crystal; system; theory; vibrational frequency of F in the fixed host (lower of two modes across the path) [cm⁻¹]; vibrational frequency of F in the fixed host (higher of two modes across the path) [cm⁻¹]
transition state of fluorine in-diffusion at the Al–Ru-terminated RuAl(110) surface; 5.3 at./nm² of adsorbed F (4 per simulation cell), path linking the weakest-bound atom's most stable surface and subsurface (to 2.15 Å depth) sites, others as surface spectators; rev-vdW-DF2; 321; 386